DFT results

A scandium dopant on a hafnium site next to a carbon dopant on an oxygen site (Sc$_{Hf}$–C$_{O}$) in HZO (HfZrO$_4$) (No. 7) (polar orthorhombic phase, Hf and Zr in alternate (001) planes, charge +2, spin 1/2, on the O site with 1 Hf and 2 Zr at a mean 2.11 Å, about C1 symmetry, nucleus: Hf with 7 O at 2.02 to 2.30 Å and 1 C at 2.66 Å, 2.66 Å from the atom with the most spin) was studied in DD-PBE0 on HSE06 geometries (remark: the isotropic part lacks core polarization), where its isotropic hyperfine coupling constant of ¹⁷⁷Hf equals 7.45 MHz and its axial part (A∥ − A$_{iso}$)/2 of the ¹⁷⁷Hf hyperfine tensor equals 0.39 MHz. Within HSE06, Mg on Hf's site next to interstitial H in HfO2 (Pca21) (charge 0, spin 1/2, about C1 symmetry, nucleus: Hf with 7 O at 2.02 to 2.24 Å, 2.24 Å from the atom with the most spin) (remark: this charge is never the stable one; the electron may be partly the host's own; the isotropic part lacks core polarization) is found to have an isotropic hyperfine coupling constant of ¹⁷⁷Hf of -16.1 MHz and an axial part (A∥ − A$_{iso}$)/2 of the ¹⁷⁷Hf hyperfine tensor of 0.34 MHz.